{"compound": "Cu₂GaBS₄", "space_group": "I4̄", "method": "PBEsol, with HSE06's band energies", "weighted electron mobility μ(m*_DOS/m_e)^(3/2) [cm²/(V s)]": 120, "electron mobility μ_e in the [001] direction [cm²/(V s)]": 120}
{"compound": "chalcopyrite MgSnAs₂", "space_group": "I4̄2d", "method": "PBEsol, with HSE06's band energies", "weighted electron mobility μ(m*_DOS/m_e)^(3/2) [cm²/(V s)]": 110, "mobility of electrons along the unique axis c of a uniaxial crystal [cm²/(V s)]": 3900}
{"compound": "ordered Mg₀.₅Zn₀.₅S", "space_group": "P4̄m2", "method": "PBEsol, with HSE06's band energies", "weighted electron mobility μ(m*_DOS/m_e)^(3/2) [cm²/(V s)]": 34, "mobility of electrons along the unique axis c of a uniaxial crystal [cm²/(V s)]": 300}
{"compound": "Al₂GeSe", "space_group": "I4̄2d", "method": "PBEsol, with HSE06's band energies", "weighted electron mobility μ(m*_DOS/m_e)^(3/2) [cm²/(V s)]": 120, "weighted hole mobility μ(m*_DOS/m_e)^(3/2) [cm²/(V s)]": 160, "in-plane hole mobility (ab plane of a tetragonal, trigonal or hexagonal crystal) [cm²/(V s)]": 61, "mobility of electrons along the unique axis c of a uniaxial crystal [cm²/(V s)]": 290, "ambipolar electron-hole mobility [cm²/(V s)]": 91}
{"compound": "I-copper tungsten sulfide", "method": "PBEsol, with HSE06's band energies", "weighted electron mobility μ(m*_DOS/m_e)^(3/2) [cm²/(V s)]": 130, "mobility of electrons along the unique axis c of a uniaxial crystal [cm²/(V s)]": 9}
{"compound": "ScInN2", "space_group": "P-4m2", "method": "PBEsol, with HSE06's band energies", "weighted electron mobility μ(m*_DOS/m_e)^(3/2) [cm²/(V s)]": 120, "mobility of electrons along the unique axis c of a uniaxial crystal [cm²/(V s)]": 580}
{"compound": "LiBaP", "space_group": "P6₃/mmc", "method": "PBEsol, with HSE06's band energies", "weighted electron mobility μ(m*_DOS/m_e)^(3/2) [cm²/(V s)]": 69, "mobility of electrons along the unique axis c of a uniaxial crystal [cm²/(V s)]": 45, "valley factor for conduction electrons": 4.6}
{"compound": "Li₂MgSiTe₄", "space_group": "I4̄2m", "method": "PBEsol, with HSE06's band energies", "weighted electron mobility μ(m*_DOS/m_e)^(3/2) [cm²/(V s)]": 74, "mobility of electrons along the unique axis c of a uniaxial crystal [cm²/(V s)]": 110}